| crystal | case | functional | remark | ΔBE(Ti 2p3/2) vs. the substrate peak [eV] |
|---|---|---|---|---|
| bare, unpassivated (101) surface of the anatase polymorph of TiO₂ | surface Ti atom (bonded to 5 O, and to F of the adsorbate; 0.4 Å below the adsorbate-free surface's top heavy atom; one of 2 alike) beside reacted XeF2 (split into Xe (with no bond to the surface) and 2 × F (on Ti)), surface coverage 0.86 nm⁻² | HSE06 ΔSCF on r²SCAN+rVV10 geometries | its lab check passed, but had no case like this; other products may be lower; less sure, as electrons probably drifted into a level that the hole pulls down; less sure for a transition metal in a compound | 0.06 |